Q: What does r²SCAN give for the 99Ru Mössbauer spectrum of Ru4AuAl5 (P4/mmm)?
A: The mean isomer shift against Ru metal is -0.43 mm/s.

Q: What does r²SCAN give for the 99Ru Mössbauer spectrum of Sc$_2$Ru$_4$Al$_3$ (P$\bar{3}$m1)?
A: The mean isomer shift against Ru metal is -0.28 mm/s.

Task: estimate the r²SCAN result for the 99Ru Mössbauer spectrum of Zr$_3$Ru$_5$Si$_2$ (P4/mbm).
Answer: mean isomer shift against Ru metal -0.25 mm/s

Q: What does r²SCAN give for the 99Ru Mössbauer spectrum of V$_3$Ru$_3$Pt$_2$ (Pmmm)?
A: The mean isomer shift against Ru metal is -0.03 mm/s.

Q: What does r²SCAN give for the 99Ru Mössbauer spectrum of Zr$_5$Ru$_{19}$P$_{12}$ (P$\bar{6}$2m)?
A: The mean isomer shift against Ru metal is -0.37 mm/s.

Q: What does r²SCAN give for the 99Ru Mössbauer spectrum of Ti4NbRu3 (Pmmm)?
A: The mean isomer shift against Ru metal is 0.04 mm/s.

Q: What does r²SCAN give for the 99Ru Mössbauer spectrum of V$_5$Ru$_6$Si (P2/m)?
A: The mean isomer shift against Ru metal is -0.04 mm/s.

Task: estimate the r²SCAN result for the 99Ru Mössbauer spectrum of Ta$_3$VRu$_4$ (Pmmm).
Answer: mean isomer shift against Ru metal -0.01 mm/s